Task: estimate the HSE06 hybrid DFT result for bromine incorporated on the tellurium sublattice (BrTe) in rhombohedral RbSbTe₂ [R3̄m] (sublattice concentration 1/14).
Answer: calculated width of the largest electronic gap close to E_F 1.047 eV and calculated energy separation between the highest filled and lowest empty states 0.000 eV